DFT results

Mo(110), with half a layer of O in threefold hollows (2×1), surface O atom (bonded to 3 Mo, and to Si of the adsorbate; 0.2 Å above the adsorbate-free surface's top heavy atom) beside reacted SiH2(NEt2)2 (split into C8H21N2Si (on O) and H (on Mo)), coverage 0.55 per nm²; r²SCAN+rVV10 (remark: other products may be lower); minimum bond distance r_min(O–Mo) 2.12 angstrom; maximum O–Mo bond length 2.22 angstrom; oxygen–silicon bond distance to the adsorbate 1.71 angstrom